{"formula": "orthorhombic AgF8HgNa4", "sg": "No. 65", "xc": "DFT-r2SCAN", "cell volume per atom [Å^3/atom]": 14}
{"formula": "orthorhombic CaP6Ru6", "sg": "No. 69", "xc": "the learned potential PET-MAD, at its own relaxed structure and not DFT's", "volume V after geometry optimisation with a machine-learned force field [Å^3/atom]": 17.42, "formation energy from a machine learning potential at its own optimized geometries [eV atom⁻¹]": -0.675, "energy relative to competing phases from a machine-learning potential at its own optimized geometries [meV atom⁻¹]": 103}
{"formula": "tetragonal Ag2HgSnTe4", "sg": "No. 121", "xc": "DFT-r2SCAN", "density [g/cc]": 6.38, "ΔE vs. competing phases [meV atom⁻¹]": -11, "energy of cohesion [eV atom⁻¹]": 2.50, "density of states at the Fermi level [per eV per atom]": 0.007}
{"formula": "Fe2UO6", "sg": "P42/mnm", "xc": "r2SCAN+U", "density [g/cc]": 6.98, "ΔE vs. competing phases [meV atom⁻¹]": 16}